Q: What does rev-vdW-DF2 give for the band of the O-H stretch of OH bonded to Hf and Ti (one mode per cell) at the reacting site after the step Hf-O-H* + TiCl4 → Hf-O-TiCl3* + HCl (earlier: HfCl4 binds at O-H and loses Cl as HCl, then H2O replaces the grafted group's Cl with OH, releasing HCl (three times)) on α-cristobalite SiO$_{2}$(101) surface with 4.9 single silanol groups per nm² (computational cell 1.6 nm² in area) (remark: such values missed their lab check in r2SCAN+rVV10; the product may have lower forms)?
A: The vibrational frequency in the harmonic approximation is 3666 cm⁻¹.